Simulation summary

## Y-V-Ir-Rh compound Y<sub>2</sub>VIrRh<sub>2</sub> (space group C2/m)
PET-OMAD-S (machine-learned potential) results
formation energy: -0.70 eV/atom

## Sb5As3Se12 (space group Pm)
rev-vdW-DF2 results
formation energy: -0.19 eV/atom

## ordered Zr<sub>0.5</sub>Ti<sub>0.5</sub>Pd<sub>3</sub> (space group P6<sub>3</sub>/mmc)
DFT-PBEsol results
formation energy: -0.76 eV/atom

## Mg4CdTe5 (space group R3m)
PET-MAD-S 1.6 (machine-learned potential) results
formation energy: -0.98 eV/atom

## copper germanide (Cu<sub>8</sub>Ge) (space group I4/mmm)
DFT-PBEsol results
formation energy: -0.02 eV/atom

## La-Zn-Ga compound La<sub>2</sub>Zn<sub>3</sub>Ga<sub>2</sub> (space group C2/m)
SevenNet-0 (machine-learned potential) results
formation energy: -0.49 eV/atom

## VPt4S3Se7 (space group Cm), sheet, 1 layer
DFT-r2SCAN results
remark: doubtful: it includes the strain energy of another functional's geometry
formation energy: -0.48 eV/atom

## Mg-Ag-Zn compound Mg<sub>5</sub>AgZn<sub>2</sub> (space group I4/mcm)
WC results
remark: doubtful: it includes the strain energy of another functional's geometry
formation energy: -0.10 eV/atom

## Co-Pt-Ni compound Co<sub>2</sub>Pt<sub>2</sub>Ni<sub>3</sub> (space group R3m)
DFT-r2SCAN results
formation energy: 0.00 eV/atom

## Mo2Co3Si4 (space group Imm2)
BEEF-vdW results
remark: doubtful: it includes the strain energy of another functional's geometry
formation energy: -0.27 eV/atom

## scandium thallium indium selenide (Sc<sub>4</sub>Tl<sub>3</sub>InSe<sub>8</sub>) (space group R-3m)
DFT-r2SCAN results
formation energy: -1.44 eV/atom

## ClHLu (space group R-3m), 2D sheet, 1L
optPBE-vdW results
formation energy: -1.44 eV/atom

## barium scandium copper selenide (BaScCuSe<sub>3</sub>) (space group P2<sub>1</sub>/m)
DFT-PBEsol results
formation energy: -1.50 eV/atom

## Ir<sub>4</sub>S<sub>3</sub>Sb<sub>4</sub>Te (space group R3)
MACE-MPA-0+D3(BJ) (machine-learned potential) results
formation energy: -0.53 eV/atom

## S<sub>5</sub>TeZn<sub>6</sub> (space group C2)
DFT-HSE06 results
formation energy: -0.88 eV/atom

## TiHf2PtSe8 (space group P2/m)
r2SCAN+D3(BJ) results
formation energy: -1.16 eV/atom

## Y2Ag (space group P-62m)
DFT-HSE06 results
remark: doubtful: it includes the strain energy of another functional's geometry
formation energy: -0.20 eV/atom

## As<sub>3</sub>Ba<sub>2</sub>In<sub>2</sub>PSr (space group Cm)
DFT-PBEsol results
formation energy: -0.84 eV/atom

## molybdenum tungsten manganese silicide (MoW<sub>2</sub>Mn<sub>6</sub>Si<sub>3</sub>) (space group C2/m)
DFT (LDA) results
remark: doubtful: it includes the strain energy of another functional's geometry
formation energy: -0.31 eV/atom

## Hg<sub>3</sub>S<sub>2</sub>SeTeZn (space group Imm2)
N12 results
formation energy: -0.21 eV/atom

## CuPdSrGe2 (space group I-4m2, tetragonal)
PET-OMAD-S (machine-learned potential) results
formation energy: -0.57 eV/atom

## Cd<sub>2</sub>Pb<sub>2</sub>S<sub>3</sub>Te (space group Cm)
DFT-PBEsol results
formation energy: -0.46 eV/atom

## AsS<sub>2</sub>Y<sub>3</sub> (space group Immm)
mBEEF results
remark: doubtful: it includes the strain energy of another functional's geometry
formation energy: -2.05 eV/atom

## Au2Ag3In2 (space group C2/m)
r2SCAN+SOC results
remark: doubtful: it includes the strain energy of another functional's geometry
formation energy: -0.10 eV/atom

## Al2InGa5As7Sb (space group Pm)
MACE-MPA-0+D3(BJ) (machine-learned potential) results
formation energy: -0.26 eV/atom

## IrW3O8 (space group Immm)
DFT-r2SCAN results
formation energy: -1.74 eV/atom

## RbKAuBr4 (space group Pmmm)
DFT-r2SCAN results
formation energy: -1.34 eV/atom

## Ag<sub>2</sub>Ca<sub>2</sub>ClITe<sub>2</sub> (space group C2/m)
r2SCAN+D3(BJ) results
formation energy: -1.40 eV/atom

## zinc cadmium mercury oxide (Zn<sub>3</sub>CdHg<sub>2</sub>O<sub>6</sub>) (space group Cm)
DFT (LDA) results
remark: doubtful: it includes the strain energy of another functional's geometry
formation energy: -1.17 eV/atom

## Ta5W4Mo (space group P4/mmm)
rev-vdW-DF2 results
remark: doubtful: it includes the strain energy of another functional's geometry
formation energy: -0.12 eV/atom

## Sr-Pd-Cu-Ga compound Sr<sub>2</sub>Pd<sub>4</sub>CuGa<sub>3</sub> (space group P-4m2)
DFT-PBEsol results
formation energy: -0.62 eV/atom

## Hg<sub>4</sub>Se<sub>2</sub>Te<sub>3</sub>Zn (space group R3m)
DFT (LDA) results
remark: doubtful: it includes the strain energy of another functional's geometry
formation energy: -0.19 eV/atom